Simulation summary

Within HSE06 ΔSCF on r²SCAN+rVV10 geometries, a surface Al atom (bonded to 5 O; 1.4 Å below the adsorbate-free surface's top heavy atom) beside intact adsorbed MoOCl4 on hydroxylated α-Al2O3(0001) (15.3 bridging OH/nm²) (at a coverage of 0.73/nm²) (remark: its lab check passed, but had no case like this; a bond of the surface opens) is found to have a core-level Al 2p3/2 binding-energy shift (relative to the substrate's own line) of 0.48 eV.